Calculated properties

* cadmium bromide, sheet, +2% uniaxial strain in its plane, at right angles to a shortest lattice vector: PBEsol ionization potential (IP) 7.17 eV
* tin disulfide, sheet, +2% biaxial strain in its plane: r2SCAN ionization potential (IP) 7.26 eV
* titanium disulfide, sheet, on the lattice of HfS2: rSCAN ionization potential (IP) 6.70 eV
* chromium(III) oxychloride, sheet, +1% uniaxial strain in its plane, at right angles to a shortest lattice vector, other dimensions held: PBEsol+U ionization potential (IP) 6.93 eV
* GaB3N2P2, sheet, -2% uniaxial strain in its plane, at right angles to a shortest lattice vector: WC (remark: doubtful: the cell may not be fully relaxed) ionization potential (IP) 5.26 eV
* GeSb2Te4, sheet, +2% uniaxial strain along a shortest lattice vector, other dimensions held: HSE06@PBE (remark: doubtful) ionization potential (IP) 5.25 eV
* S1 Sb4 Se1 Te4, sheet, -1% uniaxial strain along a shortest lattice vector: r2SCAN (remark: doubtful) ionization potential (IP) 5.02 eV
* Ga1 In3 Te4, sheet, -0.75% uniaxial strain along a shortest lattice vector: rSCAN (remark: doubtful) ionization potential (IP) 5.70 eV
* SnTe, sheet: HSE06@PBE ionization potential (IP) 4.01 eV
* Bi2 Br1 Cl1 O2, sheet: HSE06 (remark: doubtful) ionization potential (IP) 8.06 eV
* indium(III) chloride, sheet, on the lattice of InBr3: HLE17 ionization potential (IP) 10.08 eV
* silver fluoride, sheet: r2SCAN ionization potential (IP) 5.73 eV
* In1 Si1 Te3, sheet, +3% biaxial strain in its plane: PBEsol ionization potential (IP) 5.42 eV
* Ge2 Se1 Te1, sheet, -0.75% biaxial strain in its plane: HLE17 (remark: doubtful) ionization potential (IP) 5.30 eV
* hafnium disulfide, sheet: rSCAN ionization potential (IP) 6.78 eV
* Sn2ZrS6, sheet: HSE06 ionization potential (IP) 7.33 eV